First-principles data

Within r2SCAN, a neutral vacancy on the cobalt sublattice in hexagonal HfCo2Ga [P63/mmc] (32-site supercell) (remark: doubtful: the cells may be in different spin or electronic states, so their differences needn't come from the stated change) is found to have a D(E) averaged from about 0.4 eV below to about 0.4 eV above EF of 0.733 states/eV per atom and a total magnetization of the cell of 11.37 Bohr magnetons.